Simulation summary

Q: What does r2SCAN give for CuRhTe₄ (P2/m)?
A: The bulk modulus is 36 GPa.

Task: estimate the r2SCAN result for the zinc interstitial in Hf₃Zr₆O (Cmc2₁).
Answer: binding energy of one added Zn atom -1.82 eV, voltage for one added Zn atom -0.91 V, volume that one added Zn atom takes up 18.5 Å³ and change of the cell's net moment with one Zn atom added 0.00 μB

Q: What does r2SCAN give for BaMn₃O₆ (P2₁/c)?
A: The computed least direct gap is 0.70 eV.

Q: What does RPBE give for a Ti₅TaC₅(0 1 0) slab (C2/m)?
A: The adsorption energy of H by RPBE is -0.87 eV, the adsorption energy of N by RPBE is -2.82 eV and the adsorption energy of H less that of N by RPBE is 1.954 eV.

Task: estimate the r2SCAN+rVV10 result for Cu₂HgSiTe₄ (P4̄2m).
Answer: net moment 0.00 μB per atom

Q: What does DD-RSH-CAM with spin-orbit coupling give for chalcopyrite BeGeAs₂?
A: The computed band gap is 1.17 eV.

Q: What does r2SCAN+rVV10 give for famatinite-type In3GaAs4 (I-42m)?
A: The energy of formation is -0.37 eV per atom.

Task: estimate the r2SCAN result for a Ca₄SiN₄(0 0 1) slab (P2₁/c).
Answer: ionization potential 2.02 eV

Q: What does r2SCAN give for Nd₂SbO₂ (I4/mmm)?
A: The energy of formation is -2.85 eV per atom.

Task: estimate the r2SCAN result for a Hf₂Ga₂Al(1 1 0) slab (Fdd2).
Answer: surface energy 1.83 J/m²

Q: What does r2SCAN+rVV10 give for K₄HfS₄ (P4₂/nmc) (face: (0 0 1))?
A: The share of the equilibrium shape on {001} is 1.1 %.

Task: estimate the an optimally tuned hybrid with spin-orbit coupling result for ordered In₀.₅Al₀.₅Sb (P4̄m2).
Answer: computed band gap 1.08 eV

Q: What does HSE06 give for CsK₂Ho(PO₄)₂ (P3̄m1) (remark: 4f levels left out)?
A: The computed least direct gap is 7.08 eV.

Task: estimate the r2SCAN, from the Fermi surface result for L12 TiAl3 (Pm-3m).
Answer: mean plasma frequency 6.05 eV

Task: estimate the DD-r2SCANH with spin-orbit coupling result for hexagonal antiperovskite Ba3SbN (P63/mmc).
Answer: computed band gap 1.49 eV

Q: What does r2SCAN give for a neutral nitrogen vacancy in δ1-molybdenum mononitride?
A: The change of the net moment by a vacancy is 0.00 μB.

Q: What does r2SCAN give for lithium carbide (Immm)?
A: The net moment is 0.00 μB per atom.

Q: What does r2SCAN give for the (112) surface of HfTaAl6 (P4/mmm)?
A: The surface energy is 1.74 J/m².

Task: estimate the r2SCAN result for a SrPtIn(1 1 2) slab (Pnma).
Answer: surface energy 0.81 J/m²

Task: estimate the r2SCAN+rVV10 result for 1T'-TaTe2 (C2/m).
Answer: net moment 0.00 μB per atom

Q: What does r2SCAN give for Sr₂PtZn₃ (Fmmm)?
A: The computed band gap is 0.00 eV.

Q: What does r2SCAN give for a chalcopyrite copper gallium telluride(1 0 1) slab (I4̄2d)?
A: The surface energy is 0.43 J/m².

Q: What does HSE06 give for lead(II) oxide (Cmcm)?
A: The computed band gap is 2.12 eV.
Experiment gives PbO (phase not stated) a band gap of 2.8 eV.

Task: estimate the r2SCAN result for Ba₄Ti₄O₁₁ (P4/mmm).
Answer: largest atomic moment 0.18 μB, magnetisation 0.00 T, size of the spin polarisation at Fermi level 0.00 % and lead of parallel spins over the best other order -20 meV per magnetic atom